{"formula": "BiSe2TeY", "sg": "R3m", "xc": "r²SCAN+rVV10", "calculated excess of a free layer's least direct gap over its band gap [eV]": 0.30, "depth of a free layer's highest filled level below the vacuum's [eV]": 6.12, "step in the vacuum level across a free layer [eV]": 1.56, "calculated excess of a free layer's band gap over the crystal's [eV]": 0.40, "net moment of a free layer [μB per nm²]": 0}